amorphous In-Ga oxide (In:Ga = 1:5), Ga atom (bonded to 4 O at 1.82 to 1.89 Å), defect-free, quenched sample 5 by HSE06 on r²SCAN geometries (remark: such values missed their lab check; a learned potential made the glass) → ⁷¹Ga quadrupole coupling C_Q (eQV_zz/h) -18.7 MHz
hydrogen interstitial (H_i) in the vicinity of the SiO$_{2}$–4H-SiC(1$\bar{1}$00) interface, 1.7 Å from interface 1 in a-SiO$_{2}$, bonded to 1 O for q = +1 and to 1 O for q = -1 by HSE06 (remark: one site in one model; its rebonding leaves an atom further out short of a bond; involves a charge that breaks a bond of the interface's own; the H stays a proton, with its electrons on the stack's own atoms; this method missed its lab check) → effective correlation energy U (negative for negative-U behavior), charge state 0 0.88 eV